Within rev-vdW-DF2, subsurface hydrogen occupying an interstitial position in Si-terminated TaSi2(10-12) (weakest-bound H at 9.8 atoms/nm² (10/cell), most stable subsurface site at depth ≤ 2.15 Å, others still adsorbed) (remark: metastable, as a structure with another adatom moved lies lower) is found to have a vibrational frequency of H in the fixed host (lowest of three modes) of 578 cm⁻¹, a vibrational frequency of H in the fixed host (middle of three modes) of 1097 cm⁻¹ and a vibrational frequency of H in the fixed host (highest of three modes) of 1555 cm⁻¹.